ordered Hf0.5Zr0.5V5 [C2/m], biaxial ε∥ = +0.8%, (001) plane; DFT-PBEsol; lowest Γ-point phonon frequency excluding acoustic modes (imaginary reported as negative) -89.25 cm⁻¹